DFT results

We ran HSE06 on r2SCAN geometries on a Zn atom (bonded to 4 O; 3.39 Å from the defect) at an O vacancy (charge 0; the missing O was bonded to 1 Ga and 3 Zn; nearest metals Ga at 1.4 Å, Zn at 1.7 Å, Zn at 2.0 Å, Zn at 2.3 Å and Zn at 3.4 Å) in Ga-Zn-O in the amorphous phase (Ga:Zn at. ratio 1:5) (remark: such values missed their lab check; a learned potential made the glass) and found that its C_Q(⁶⁷Zn) is -11.3 MHz.
When the aqueous oxidation of the In-As bond of In(OH)2(H2O)-AsH2 (a cluster model of InAs) by H2O2 (no further explicit waters, etchant at 1 mol/L, multistep oxidation) is calculated with r2SCAN-D4/SMD//B3LYP-D4 (remark: this method missed its lab check; includes the metal's uptake of water; the metal may hold too few waters), the fourth transition-state free energy with respect to infinitely separated reactants (indium–arsenic bond cleavage, 25 °C) is -233.5 kJ mol⁻¹ and the relative Gibbs energy of the post-reaction complex (25 °C, separated reactants as zero) is -253.6 kJ mol⁻¹.
We ran RPBE + harmonic transition-state theory on rescaled rev-vdW-DF2 geometries and vibrations on outward diffusion of N at the Mo/Si-terminated tetragonal MoSi2(110) surface (the most weakly bound atom of an adsorbed layer of 9.3 N atoms/nm² (5 per cell), with the others left on the surface, from its most stable site 2.15 to 4.3 Å deep to that up to 2.15 Å deep) (remark: not checked against measurements; the layer reconstructs the surface, and other reconstructions may be lower) and found that its rate constant at 200 °C expressed as log₁₀(k/s⁻¹) is 4.5, its rate constant at 300 °C expressed as log₁₀(k/s⁻¹) is 6.0 and its rate constant at 400 °C expressed as log₁₀(k/s⁻¹) is 7.1.
We ran DFT-HSE06 on a vanadium substitutional on gallium in gallium antimonide (GaSb) (remark: an unsure finite-size correction; spin-orbit coupling matters here, and is left out; less sure for a partly filled d or f shell; this method missed its lab check) and found that its (0/-) defect level above the top of the valence band is 0.61 eV and its (0/-) defect level below the bottom of the conduction band is 0.27 eV.
We ran LDA on rescaled PBEsol geometries on the close-packed A-step edge (square microfacet) on the (111) face of nickel silicide (NiSi2) (Fm-3m fluorite type, unreconstructed surface, step height of one layer) (remark: the same calculation in r2SCAN+rVV10 missed its lab check; not converged with the slab's thickness or the k-mesh) and found that its step-edge energy per unit length normalised by that of the close-packed B-type edge (triangular microfacet) is 1.95.
We ran DFT-r2SCAN on Sb migration by the vacancy mechanism in RuAl (Pm-3m) (on Al's site, paired with a vacancy of Al) (remark: not checked against measurements; a structure wasn't relaxed in its final electronic state; the vacancy wasn't relaxed in its final electronic state; in the lowest pair an atom of Ru has filled the Al vacancy and left its own site empty) and found that its vacancy–solute binding energy, positive for attraction is 0.29 eV.
When the reaction TiCl4 → TiCl3* + Cl* (dissociative adsorption) on bare monoclinic ZrO2(-111) (1.33 nm² cell) is calculated with r2SCAN+rVV10, the Δμ (outward, per cell), adsorbed products minus pre-step surface is -0.53 e Å.
When a C atom (in C5H7O2; bonded to O and 2 C; one of 2 alike) of reacted acetylacetone (enol) (split into C5H7O2 (on La) and H (on O)) on hydroxylated hexagonal La2O3(0001) (10.0 OH/nm²) (θ = 0.83 nm⁻²) is calculated with PBEsol ΔSCF on r2SCAN+rVV10 geometries (remark: its lab check passed, but had no case like this; one of several forms of this termination; the surface is metastable, as it has a lower form; other products may be lower; a little less sure, as it converged slowly), the C 1s core-level binding energy (CLBE, from the surface's pre-adsorption vacuum level, aligned to one measured peak) is 290.84 eV.
When the removal of one surface atom as SiBr4(g) on rearranged bare-surface C54-TiSi2(001) with 15.3 Br atoms per nm² adsorbed (1.57 nm² surface cell) is calculated with RPBE//r2SCAN+rVV10 (remark: not checked against measurements; a lower structure may exist; a rebuilt layer, which a real surface needn't reach; an upper bound; r2SCAN+rVV10's magnetism here may be an artefact), the energy required for removal at the least strongly held site found, any ligands being taken from the surface is -0.98 eV.
We ran ωB97M-V/SMD//B3LYP-D4 on the aqueous reaction Si(CH3)3(OSi(OH)3) + H3PO4 → Si(OH)(CH3)3 + Si(OH)3(OP(O)(OH)2) (1 M undissociated species in pure water, implicit solvent only) (remark: checked against only a few measurements) and found that its reaction free energy at 25 °C is 13.1 kJ mol⁻¹ and its electronic energy change of the reaction is 12.7 kJ mol⁻¹.
We ran PBEsol ΔSCF on r2SCAN+rVV10 geometries on a Co atom (in C11H10Co2O5; bonded to 5 C and Co, and to W of the surface) of the adsorbed product of the step CCTBA → CO* + C11H10Co2O5* (CCTBA dissociates at its Co-C bond) on clean W(110) surface (θ = 0.88 nm⁻²) (remark: not checked against measurements; the product may have lower forms; less sure for a transition metal in a compound) and found that its core-level Co 2p3/2 binding-energy shift (relative to Co bonded to 5 C and Co in gaseous CCTBA, after adding the adsorbate-free surface's work function) is -2.58 eV.
We ran r2SCAN+rVV10 on the band of the O-H stretch of OH bonded to two Al (one mode per cell) at the reacting site after the step O-H* + RuCp2 → O-Ru(C5H5)* + CpH on hydroxylated α-Al2O3(0001) surface with 15.3 bridging OH groups per nm² (cell area 1.4 nm²) (remark: such values missed their lab check in r2SCAN+rVV10; the product may have lower forms) and found that its harmonic normal-mode frequency is 3809 cm^-1, its anharmonic frequency (Morse estimate) is 3623 cm^-1 and its ω_harm (D in place of H) is 2771 cm^-1.
When the aqueous cleavage of the Si-N bond of Si(SiH3)2(NH2)-NHSiH3 (a cluster model of silicon-rich nitride) by water (helped by H3PO4) (3 added explicit waters, c(etchant) = 1 mol/L, along the associative path) is calculated with PBE0-D3(BJ)/SMD//B3LYP-D4 (remark: this method missed its lab check), the ΔGRC relative to isolated reactants (T = 25 °C) is -6.7 kJ mol⁻¹, the free-energy difference at 25 °C (first intermediate, an adduct, minus separated reactants) is -11.4 kJ mol⁻¹, the ΔG‡(TS2, H transfer) measured from the separated reactants at 25 °C is -2.9 kJ mol⁻¹, the Gibbs energy ΔG of the 2nd intermediate (addition complex) relative to the infinitely separated reactants at 25 °C is -27.0 kJ mol⁻¹, the Gibbs free energy of TS3 (Si-O bond formation) relative to the separated reactants at 25 °C is 11.7 kJ mol⁻¹ and the Gibbs free energy of the third intermediate (adduct) relative to the separated reactants at 25 °C is 3.1 kJ mol⁻¹.
We ran LC-ωPBE-D3(BJ)/SMD//B3LYP-D4 on the cleavage by aqueous HCl of the Zr–N bond in a Zr(OH)3-NH2 cluster modeling the oxidized surface of zirconium nitride (extra explicit H2O: 3, etchant: 1 mol/L, preassociated, pathway: metal binds incoming ligand first) (remark: this method missed its lab check; the change with temperature is unreliable; the metal has fewer neighbors than in many solids, so may react far more easily than its film; the metal may hold too few waters; ωB97M-V's barriers on metals are below measured ones) and found that its lg(k/s⁻¹) per bond from Eyring theory at 80 °C and c(preassociated etchant) = 1 mol/L is 4.7.
We ran DFT-r2SCAN on zirconium nitride (ZrN) (Fm-3m, #225) (relaxed [111] tensile loading at a fixed hydrostatic pressure of 8 GPa, with the pressurized crystal as the stress and strain reference) and found that its true stress at 15% elongation is 50.9 GPa, its true stress at 17.5% elongation is 58.9 GPa and its true stress at 20% elongation is 66.3 GPa.
We ran r2SCAN+rVV10//rev-vdW-DF2 on the reaction Ir(MeCp)(chd)(g) + 9/2 CH3OH(g) → Ir(s) + 6 C2H4(g) + 9/2 HCHO(g) (chd: 1,3-cyclohexadiene) (remark: this method missed its lab check, putting depositions too far uphill) and found that its ΔE_elec of reaction is 6.49 eV, its ΔG at 200 °C with each gas at 1 bar is 1.78 eV, its ΔG at 300 °C with each gas at 1 bar is 0.95 eV and its ΔG at 400 °C with each gas at 1 bar is 0.13 eV.
When diffusion of the interstitial H along the coincidence interface of Al-terminated θ-CuAl2(001) with two sheets of graphene (coincidence lattice of 3:20 surface meshes, azimuthal rotation 15°, graphene strained by 3.5% and -0.4%) is calculated with r2SCAN+rVV10 (remark: the same calculation in r2SCAN missed its lab check; an idealized interface), the point-defect segregation energy from bulk CuAl2 (negative if exothermic) is -0.54 eV.
We ran DFT-r2SCAN on Br bound to the Ru vacancy in Ru2Al3 intermetallic (I4/mmm, #139) (Br with 4 Ru and 5 Al neighbors, one Al leaving its site to form the antisite Al_Ru, incl. vacancy formation, μ_Br from HBr consumed and H2 released, μ_Ru from pure Ru) (remark: not checked against measurements) and found that its E_sol (no ZPE) is 4.98 eV and its zero-point-corrected energy of solution ΔE_sol is 5.00 eV.
When Mn_Ti in rutile TiO2 (charge -1, spin 2, about D2h symmetry, nucleus: O with 2 Ti at 1.86 to 1.87 Å and 1 Mn at 2.09 Å, 2.09 Å from the atom with the most spin, mean of 2 alike) is calculated with DFT-HSE06, the isotropic ¹⁷O hyperfine constant A_iso is -14.1 MHz, the A_dip(¹⁷O) (A∥ = A_iso + 2A_dip) is -1.03 MHz, the oxygen-17 quadrupole coupling constant (QCC) is -1.54 MHz, the quadrupolar asymmetry parameter ηQ is 0.66, the integrated spin magnetization in the atom's Voronoi volume is 0.038 electrons and the integrated s spin density inside the atomic PAW sphere is 0.006 electrons.
We ran RPBE on rescaled r2SCAN geometries on a free-standing 0.82 nm diameter [10-10] nanowire of NbSi2 (P6222) (30 atoms per repeat, as Nb10Si20) (remark: its moments gain little, and may vanish with more k-points) and found that its N(EF) is 0.824 states/(eV atom).
When the aqueous-phase ligand exchange between [MoO(OH)3(H2O)] and C2H2O4 yielding [MoO(C2O4)(OH)(H2O)2] + H2O (ligand, in any protonation state: oxalate) is calculated with PBE0-D3(BJ)/SMD//B3LYP-D4 with no outer waters (remark: not checked against measurements, and ωB97M-V/SMD's mean absolute error on binding constants is 9.3 log units), the log10 equilibrium constant (25 °C) is 7.6.
When Be on Si's site next to P on C's site in 4H-SiC (P63mc) (in its lowest form at each charge) is calculated with DFT-HSE06 (remark: the spin is unsure; not checked against measurements), the defect level E(+1/0) − Ev, hydrostatic strain with ΔV/V₀ = -1.5% is 0.224 eV, the defect level E(+1/0) − Ev, hydrostatic strain with ΔV/V₀ = +1.5% is 0.168 eV, the defect level E(+1/0) − Ev, (001) biaxial strain of -2% is 0.276 eV, the ε(+1/0) − E_VBM for the lowest-energy orientation under [100] uniaxial stress at -1% strain is 0.188 eV and the ε(+1/0) − E_VBM for the lowest-energy orientation under [100] uniaxial stress at +1% strain is 0.177 eV.
When O_i near the a-Al2O3/a-InGaZn4O7 interface (within amorphous Al2O3, 0.1 Å off interface 1, attached to 2 O in charge state q = +2, to 2 Al and 3 Zn in charge state q = -2) is calculated with DFT-r2SCAN (remark: one site in one model; a metastable level in HSE06; the glass itself may hold the carrier; not converged with the cell's size; its depth differs with its charge; the same calculation in HSE06 missed its lab check), the defect level (+2/+1) above EV of a-InGaZn4O7 is 0.47 eV.
When a Zr_Si-Cu_i pair in α-quartz SiO2 (P3221, #154) (defect charge +2, electron spin 1/2, point symmetry ~C1) is calculated with DD-PBE0 on HSE06 geometries, the spin population summed over all Cu atoms is 0.85 electrons, the spin population summed over all O atoms is 0.15 electrons, the spin population summed over all Si atoms is 0.00 electrons and the spin population summed over all Zr atoms is 0.00 electrons.